First-principles data

We ran PBEsol on ordered MgS0.8Te0.2 (I4/m) and found that its hole effective mass (harmonic mean over directions) is 0.845 m_e.
We ran PBEsol+D3(BJ)+SOC on ordered LiIn0.5Ga0.5S2 (I-4) and found that its hole effective mass (harmonic mean over directions) is 0.628 m_e.
When Fr2As3 (Fmmm) is calculated with PBEsol (remark: doubtful: the gap is so narrow that the bands may be inverted), the hole effective mass (harmonic mean over directions) is 0.430 m_e.
We ran mBEEF on CaIn2PbBr6 (R3) and found that its hole effective mass (harmonic mean over directions) is 3.089 m_e.
When MgTiNi2Bi2 (I-42d) is calculated with PBEsol (remark: doubtful: the gap is so narrow that the bands may be inverted), the hole effective mass (harmonic mean over directions) is 0.611 m_e.
When LaYSi2O7 (C2) is calculated with r2SCAN (remark: doubtful), the hole effective mass (harmonic mean over directions) is 2.404 m_e.
When ordered Bi2Te2Se0.5S0.5 (P2/m) is calculated with r2SCAN+D3(BJ), the hole effective mass (harmonic mean over directions) is 0.193 m_e, the Voigt–Reuss–Hill shear modulus is 18.38 GPa, the Young's modulus E in the Hill approximation is 45.65 GPa, the E_mix (ref. Bi2Te2Se and Bi2Te2S, both R-3m) is 2.284 meV atom⁻¹ and the isotropic Poisson ratio (VRH) is 0.242.
When a sheet of NbSe2IBr (P-1) (2 layers) is calculated with rVV10 (remark: doubtful), the hole effective mass (harmonic mean over directions) is 2.107 m_e.
We ran PBEsol on Sc5CuSe2S6 (R3m) and found that its hole effective mass (harmonic mean over directions) is 0.825 m_e and its E_mix (ref. Sc5CuS8 and Sc5CuSe8, both F-43m) is 2.219 meV atom⁻¹.
When SrY2Te4 (Cmcm) is calculated with PBEsol (remark: doubtful: the gap is so narrow that the bands may be inverted), the hole effective mass (harmonic mean over directions) is 0.375 m_e.
When SrSbO2Cl (P2_1/m) is calculated with PBEsol, the hole effective mass (harmonic mean over directions) is 1.300 m_e, the Voigt–Reuss–Hill shear modulus is 18.20 GPa, the Young's modulus E in the Hill approximation is 47.19 GPa, the isotropic Poisson ratio (VRH) is 0.297 and the polycrystalline longitudinal elastic wave velocity v_l is 3.778 km s⁻¹.
When ZnTa2O6 (P42/mnm) is calculated with PBEsol, the hole effective mass (harmonic mean over directions) is 1.876 m_e, the Voigt–Reuss–Hill shear modulus is 85.23 GPa, the Young's modulus E in the Hill approximation is 224.1 GPa, the elastic stiffness coefficient c11 is 252.8 GPa and the elastic stiffness coefficient c12 is 169.1 GPa.